Task: estimate the r2SCAN result for Pd incorporated on the Mo sublattice (Pd_Mo) in molybdenum mononitride (#62).
Answer: Pd Bader charge 0.38 e, atomic magnetic moment of palladium 0 Bohr magnetons, relaxation volume 2.3 Å3, d_min(Pd-N) 2.25 Å and d_min(Pd-Mo) 2.71 Å

Task: estimate the r2SCAN result for Pd diffusing by the vacancy mechanism in iridium oxide (#136) (substituting for Ir, as a complex with a vacant Ir site) (remark: a structure wasn't relaxed in its final electronic state).
Answer: palladium Bader net charge in the minimum-energy state 1.49 e, Pd magnetic moment in the lowest-energy configuration 0 Bohr magnetons, ground-state relaxation volume -3.4 Å3 and nearest palladium-oxygen separation in the lowest-energy state 1.99 Å

Q: What does r2SCAN on r2SCAN+rVV10 geometries give for a surface Pd atom (bonded to 9 Pd, and to W of the adsorbate; 0.1 Å below the adsorbate-free surface's top heavy atom; one of 2 alike) beside the adsorbed product of the step WCl5 → WCl4* + Cl* on bare Pd(111) slab (adsorbate coverage of 0.95 per nm²) (remark: the product may have lower forms)?
A: The atoms-in-molecules (AIM) charge on Pd in the ground state is -0.06 e and the Bader charge on Pd in the core-hole state, including the charge of the hole is 0.11 e.

Q: What does r2SCAN give for cleavage through a sheet of Pd on Ru sites in the (0001) plane of Ru (P63/mmc) (3.95 Pd per nm² or 1 per 4 primitive cells of the plane, neutral cell, cut between atomic planes 2.13 Å apart, with Pd on the relaxed surface after cleaving)?
A: The Pd Bader charge is -0.29 e, the d_min(Pd-Ru) is 2.711 Å and the Pd height above the topmost host atom is 0.19 Å.

Task: estimate the r2SCAN result for Pd interstitial migration in diniobium nitride (#162).
Answer: Bader charge on Pd at the saddle point -0.96 e, magnetic moment of Pd at the transition state 0 Bohr magnetons, transition-state relaxation volume 17.0 Å3, closest Pd-Nb contact in the saddle-point configuration 2.27 Å and closest Pd-N contact in the saddle-point configuration 2.74 Å

Task: estimate the r2SCAN result for an Pd atom inserted into amorphous TaB2 (largest-void insertion with ionic relaxation, mean of the per-site values) (remark: a learned potential made the glass).
Answer: Bader charge of Pd at the transition state of the easiest hop -0.55 e, volume assigned to palladium by Bader partitioning at the transition state of the lowest-activation-energy hop 15.3 Å3, Pd magmom at the transition state of the easiest hop 0 Bohr magnetons and distance from Pd to its nearest atom at the easiest hop's saddle 2.07 Å